| Compound | Space group | Functional | Result |
|---|---|---|---|
| RuAlSi | P-1, No. 2 | r²SCAN | plasma frequency 1.76 eV; rms Fermi velocity 4.03 ×10⁵ m/s; resistivity times mean free path 73.9 ×10⁻¹⁶ Ω m²; lowest plasma frequency 1.51 eV; highest plasma frequency 1.98 eV; resistivity times mean free path along best axis 64.0 ×10⁻¹⁶ Ω m² |
| Ir2TbGe2 | P4/nmm | r²SCAN | unscreened plasma energy of free electrons 4.01 eV; least unscreened plasma energy over polarisations 2.23 eV; lowest plasmon 19.11 eV; plasmonic quality −ε1/ε2 at 633 nm 0.07; sunlight absorbed by an opaque piece 45 %; daylight through a 10 nm film 29 % |
| Ag<sub>3</sub>Au<sub>2</sub>In<sub>2</sub> | C2/m, No. 12 | r²SCAN | shear modulus 19.1 GPa; Young's modulus 53.6 GPa; Poisson ratio 0.40; density 12 g/cm³; hydrostatic bulk modulus 91.6 GPa; universal anisotropy index 2.2 |
| Y<sub>8</sub>CoAu<sub>2</sub> | C2/m, No. 12 | r²SCAN | formation energy -0.37 eV/atom |
| CdZnTe<sub>2</sub> | Cm, No. 8 | GW (G0W0@r²SCAN) | calculated least direct gap 2.04 eV; quasiparticle weight at valence top 0.78; quasiparticle weight at conduction bottom 0.80; calculated band gap with spin-orbit coupling 1.79 eV; calculated least direct gap with spin-orbit coupling 1.79 eV |
| Ac(CN<sub>2</sub>)F | Cmcm, No. 63 | HSE06 | calculated band gap 4.39 eV |
| Ca<sub>2</sub>Ir<sub>4</sub>AlSi<sub>3</sub> | P-4m2, No. 115 | r²SCAN | states at Fermi level with spin-orbit coupling 0.37 per eV per atom; cohesive energy with spin-orbit coupling 5.69 eV/atom |
| BaCu<sub>2</sub>InSe<sub>4</sub> | I-42m, No. 121 | r²SCAN+rVV10 | colour CIELAB (L*) 58; colour CIELAB (a*) 5; colour CIELAB (b*) -6; colour CIELAB (C*) 7 |